1. thermal-mode ALD Ru on Ru(0001) (precursor: Ru(Me-amd)2(CO)₂, co-reactant: O₂), doses: 10 Pa for 2 s then 100 Pa for 10 s, with 5 s purges, Me-amd: N,N'-dimethylacetamidinate: a mean-field microkinetic model on r2SCAN+rVV10//rev-vdW-DF2 (worse than guessing on published processes) (remark: this model missed its lab check; the model has no sink for the precursor's carbon, so any that stays limits growth; self-limited growth) net number of Ru atoms deposited per unit area per cycle at 300 °C 3.7 atoms/nm², net number of Ru atoms deposited per unit area per cycle at 400 °C 4.9 atoms/nm²